Simulation summary

| Formula | Space group | Method | Result |
|---|---|---|---|
| Sr2ZnPtO6 | R-3, rhombohedral | r²SCAN | average Bader charge of Sr 1.64 e; average Bader charge of Zn 1.45 e; average Bader charge of Pt 1.92 e; average Bader charge of O -1.11 e |
| MnCoNiIn | F-43m, cubic | r²SCAN | average Bader charge of Mn 0.55 e; average Bader charge of Co -0.30 e; average Bader charge of Ni -0.52 e; average Bader charge of In 0.27 e |
| Ti2PtGa2 | P4/mbm, tetragonal | r²SCAN | average Bader charge of Ti 1.36 e; average Bader charge of Pt -1.61 e; average Bader charge of Ga -0.55 e |
| TlAgPdBr5 | C2/c | r²SCAN+rVV10 | average Bader charge of Tl 0.71 e; average Bader charge of Ag 0.56 e; average Bader charge of Pd 0.62 e; average Bader charge of Br -0.38 e |
| Ca3Au4Al4 | Immm, orthorhombic | r²SCAN | average Bader charge of Ca 1.40 e; average Bader charge of Au -2.51 e; average Bader charge of Al 1.46 e |
| YNiRu2Ga4 | R-3m, rhombohedral | r²SCAN | average Bader charge of Y 1.68 e; average Bader charge of Ni -0.19 e; average Bader charge of Ru -0.92 e; average Bader charge of Ga 0.09 e |
| Au2Ga3 | P-3m1 | r²SCAN | average Bader charge of Au -0.89 e; average Bader charge of Ga 0.59 e |
| La2Ni3CuSb4 | P-4m2, tetragonal | r²SCAN | average Bader charge of La 1.54 e; average Bader charge of Ni -0.41 e; average Bader charge of Cu -0.16 e; average Bader charge of Sb -0.42 e |
| FrAt2 | C2/m, monoclinic | r²SCAN+rVV10 | average Bader charge of Fr 0.81 e; average Bader charge of At -0.41 e |
| Au5InSb2 | P21/m, monoclinic | r²SCAN | average Bader charge of Au -0.31 e; average Bader charge of In 0.67 e; average Bader charge of Sb 0.44 e |
| Ba4SnSb4 | P42/nmc, tetragonal | r²SCAN+rVV10 | average Bader charge of Ba 1.33 e; average Bader charge of Sn 0.13 e; average Bader charge of Sb -1.36 e |
| Y4SnPSe2 | P2/m, monoclinic | r²SCAN+rVV10 | average Bader charge of Y 1.75 e; average Bader charge of Sn -1.94 e; average Bader charge of P -2.00 e; average Bader charge of Se -1.52 e |